DFT results

[r²SCAN] Rh2Ir7C (space group P-3m1): ρ = 19.45 g/cm^3, E_coh = 6.67 eV per atom, total DOS at the Fermi energy = 0.877 per eV per atom
[GGA-PBEsol] 4Hb-TaSe2: ρ = 8.91 g/cm^3, total DOS at the Fermi energy = 0.57 per eV per atom; vs lab value: TaSe2 (α): density = 8.6 g/cm³
[r²SCAN] YSF (space group P-62m): ρ = 4.72 g/cm^3, E_coh = 5.96 eV per atom; vs lab value: YSF (hexagonal β, P63/mmc): density = 3.93 g/cm³ (293 K, directly measured, not X-ray, direct density measurement)
[r²SCAN] ordered CoAs0.5P1.5 (space group P21): ρ = 5.84 g/cm^3, decomposition energy ΔE_d (compound minus competing phases) = 13 meV per atom, E_coh = 4.20 eV per atom